Calculated properties

[PBEsol] Ac1 In1 O4 Sr1 (#107): electron effective mass = 0.31 electron masses
[r2SCAN] GaAl2As3 (C222) (remark: doubtful): electron effective mass = 0.18 electron masses
[PBEsol] Br4 Cl2 Cs1 In1 Zn1 (#5): electron effective mass = 0.59 electron masses
[r2SCAN] Ba3 Bi2 In2 S10 Sr1 (#8): electron effective mass = 0.32 electron masses
[r²SCAN+D4] Br2 K1 Li4 N1 (#166): electron effective mass = 0.40 electron masses
[PBEsol] LiY2O3H (Immm): electron effective mass = 0.50 electron masses
[HSE06] Ba3 Hg1 N2 O1 (#123): electron effective mass = 0.45 electron masses
[PBEsol] Ga1 La1 O1 Se2 (#57): electron effective mass = 0.62 electron masses
[PBEsol] SnGe2SiO8 (C2/m): electron effective mass = 0.26 electron masses
[HLE17] As2 Cu1 Ga3 Se2 (#115): electron effective mass = 0.05 electron masses
[r2SCAN] Cl6 Cs2 Na1 Rh1 (#225): electron effective mass = 0.81 electron masses
[BLYP] Mg2AsN3 (Cmc21): electron effective mass = 0.29 electron masses
[r2SCAN] Cs2 Ir1 K1 O6 (#225): electron effective mass = 1.21 electron masses
[mTASK] Al1 B2 In1 N4 (#6): electron effective mass = 0.34 electron masses
[LAK] aluminum arsenate (AlAsO₄) (#63): electron effective mass = 0.41 electron masses
[r2SCAN] Cs1 Sc1 Te2 (#194): electron effective mass = 0.61 electron masses